{"compound": "amorphous Ga-Zn-O with Ga:Zn = 1:1", "system": "O atom (bonded to 2 Ga and 1 Zn; 3.39 Å from the defect) at an O vacancy (charge +2; the missing O was bonded to 2 Ga and 1 Zn; nearest metals Ga at 2.7 Å, Ga at 3.2 Å, Ga at 3.3 Å, Zn at 3.4 Å and Ga at 3.5 Å)", "method": "r2SCAN", "remark": "such values missed their lab check; a learned potential made the glass; includes a lasting rearrangement of the glass", "¹⁷O quadrupole coupling constant (C_Q) [MHz]": 5.03, "electric field gradient asymmetry parameter": 0.81}
{"compound": "HfO2 (polar orthorhombic, No. 29) doped with La and V on 3.12% and 3.12% of the cation sites respectively", "system": "all stresses relaxed to zero, one SQS model Hf30LaVO64, homogeneous (not domain-wall) switching with polar and spacer layers swapped", "method": "r2SCAN", "remark": "not checked against measurements; another path to the same state is lower", "energy barrier to polarisation reversal, ΔEb [meV per formula unit]": 42.1}
{"compound": "antipolar orthorhombic (Pbca) Hf0.5Zr0.5O2 with Sc on 12.5% of the cation sites and compensating vacancies on 3.12% of the O sites", "system": "clamped to the polar phase's (001) plane at 0% biaxial strain, in its own lowest orientation, one quasi-random Hf14Zr14Sc4O62 cell", "method": "r²SCAN+rVV10", "remark": "not checked against measurements", "energy relative to the polar orthorhombic Pca2_1 film [meV per formula unit]": -7.0}
{"compound": "GaAs(110), with one OH on each top Ga and one H on each top As", "system": "reaction O-H* + Si2Cl6 → O-Si(SiCl3)Cl2* + HCl (first ligand exchange; SiCl3 = trichlorosilyl), 1.35 nm² cell", "method": "transition-state theory on ωB97M-V//r²SCAN+rVV10", "remark": "r2SCAN+rVV10 missed its lab check on barriers; a lower path may exist", "log10 k (s⁻¹) for barrier crossing from the adsorbed state, 400 °C": 12.2}
{"compound": "Mo3Si (trimolybdenum silicide)", "space_group": "Pm-3n", "system": "Mo-site In", "method": "PBEsol on r²SCAN geometries", "remark": "not checked against measurements", "defect formation energy of dissolved In, chemical potentials fixed by bulk In and bulk Mo [eV]": 3.27}
{"compound": "monoclinic HfO2", "space_group": "P21/c", "system": "Sc on Hf's site next to a vacancy of O, charge +1, on the O site with 3 Hf at 2.04 to 2.14 Å, atom: Sc with 6 O at 2.05 to 2.24 Å, part of the defect", "method": "r2SCAN", "ground-state q_Bader(Sc) [e]": 2.08}
{"compound": "amorphous In-Zn-O with In:Zn = 2:1", "system": "O atom (neighbours In at 2.08 Å (which has 6 O), In at 2.10 Å (5 O), In at 2.14 Å (5 O); 2.88 Å from the defect) at an O vacancy (charge 0; the missing O was bonded to 3 In; nearest metals In at 1.6 Å, In at 2.0 Å, In at 2.3 Å, In at 3.6 Å and In at 3.6 Å), convolved with a 1 eV broadening function, energies calibrated on the observed peak of ZnO", "method": "r²SCAN with a full core hole", "remark": "such values missed their lab check; a learned potential made the glass; it may ionize in a larger cell", "X-ray absorption onset E_onset at the O K edge (0.25 Mb criterion) [eV]": 530.90, "centre of gravity of the oxygen K-edge X-ray absorption spectrum over 528–548 eV [eV]": 538.14, "E_peak (O K-edge XAS, peak 1 of 4) [eV]": 532.4, "O K-edge XAS peak position (peak 2 of 4) [eV]": 536.2, "energy position of peak 3 of 4 in the O K-edge absorption spectrum [eV]": 539.1, "photon energy of the 4th of 4 absorption maxima at the oxygen K edge [eV]": 542.4}
{"compound": "reaction Al(N(CH3)2)2(iPr-amd)* → Al(N(CH3)2)2* + iPr-amd* on Al-terminated NiAl(100)", "system": "iPr-amd: N,N'-diisopropylacetamidinate", "method": "RPBE//rev-vdW-DF2", "activation energy from the adsorbed reactant [eV]": 0.44, "transition-state energy referenced to the vapour-phase reactant [eV]": 0.48}